* VPt (P4/mmm): r2SCAN+SOC (remark: doubtful: the average over energy may be far from the value at the Fermi level itself, and can even change the other way) near-Fermi-level density of states (DOS, window half-width ≈ 0.2 eV) 0.626 states/eV per atom
* CGe7 (P3m1, #156): hybrid DFT (HSE06) near-Fermi-level density of states (DOS, window half-width ≈ 0.2 eV) 0.059 states/eV per atom
* Al5W (R32, #155), uniaxial strain ε = +2.4% along [1-100]: DFT (r2SCAN) near-Fermi-level density of states (DOS, window half-width ≈ 0.2 eV) 0.245 states/eV per atom, E_strain 5.126 meV/atom, tension-positive uniaxial stress 4.392 GPa
* Cd2Sc (P6/mmm, #191): AM05 near-Fermi-level density of states (DOS, window half-width ≈ 0.2 eV) 0.776 states/eV per atom, average Fermi velocity 4.722 10⁵ m/s, Drude plasma energy ħω_p averaged over directions 5.246 eV, ħω_p,ab 4.328 eV, Drude ħω_p (c-axis component) 6.716 eV, product of resistivity and electron mean free path, averaged over directions 10.30 10⁻¹⁶ Ω m²